Simulation summary

compound	method	distance from the centre of the largest interstitial void to the nearest atomic nucleus [Å]
Σ3 (55-1)/(117) [1-10] asymmetric tilt GB in bcc Mo	DFT-r2SCAN	2.13
Σ55 (756)[11-2] symmetric tilt grain boundary in fcc Rh	DFT-r2SCAN	2.21
Σ11 (77-1)/(-5-57)[1-10] asymmetric tilt grain boundary in rock-salt MgO	DFT-r2SCAN	2.21
Σ21[-111](541) symmetrical tilt grain boundary in face-centered cubic iridium	DFT-r2SCAN	2.25